Calculated properties

Si substituting for Hf, with H added, near the a-HfO$_2$/a-InGaZnO$_4$ interface, a-HfO$_2$ side of interface 1, d = 2.6 Å by hybrid DFT (HSE06) (remark: one site in one model; includes a wider rearrangement of the stack; not checked against measurements) → E$_B$, positive when bound, relative to interstitial H 5.6 Å deep in amorphous HfO$_2$, E$_F$ = E$_{VBM}$ of amorphous InGaZnO$_4$ -0.12 eV, hydrogen binding energy with respect to interstitial H 5.6 Å into amorphous HfO$_2$ (positive = bound), Fermi level in the middle of the amorphous InGaZnO$_4$ band gap -0.12 eV
an O vacancy with added H near the interface of amorphous HfO2 on monolayer WS2, 1.1 Å into the amorphous HfO2 from interface 1 by r²SCAN+rVV10 (remark: one site in one model; the defect moves or rebonds away from this site; a lower structure may be missing; the passivant doesn't stay bonded at the defect; includes a wider rearrangement of the stack; not checked against measurements) → binding energy (positive if bound) relative to interstitial H 5.6 Å into the amorphous HfO2 (Fermi level at the VBM of monolayer WS2) -0.27 eV, binding energy (positive if bound) relative to interstitial H 5.6 Å into the amorphous HfO2 (Fermi level at mid-gap of monolayer WS2) -0.27 eV